r2SCAN, against HSE06's band edges run on SrPbSe2 [Fd-3m], Na on Sr's site (remark: with a trapped carrier that spread in a larger cell) finished: defect's donor level, below the conduction-band bottom = 2.51 eV, defect's acceptor level, above the valence-band top = 0.25 eV, defect's deepest level, from the nearer band edge = 0.25 eV
r2SCAN+rVV10, against HSE06's band edges run on monoclinic GaTe [C2/m], interstitial H (remark: relaxed again to an a axis 6% shorter than its try's) finished: defect's donor level, below the conduction-band bottom = 0.89 eV, defect's acceptor level, above the valence-band top = 0.79 eV, defect's deepest level, from the nearer band edge = 0.79 eV, formation energy of interstitial H⁺ at the valence-band top = 0.93 eV
r2SCAN, against HSE06's band edges run on AgPN2 [I-42d], substitutional palladium impurity at the silver site (PdAg) finished: defect's donor level, below the conduction-band bottom = 2.53 eV, defect's acceptor level, above the valence-band top = 2.53 eV, defect's deepest level, from the nearer band edge = 0.84 eV, peak energy of the acceptor's emission = 2.06 eV, defect's classical barrier to capture = 2.31 eV
r2SCAN, against HSE06's band edges run on Be2GeSiN4 [Pc], substitutional boron impurity at the germanium site (BGe) finished: defect's donor level, below the conduction-band bottom = 5.16 eV, defect's acceptor level, above the valence-band top = 0.90 eV, defect's deepest level, from the nearer band edge = 0.90 eV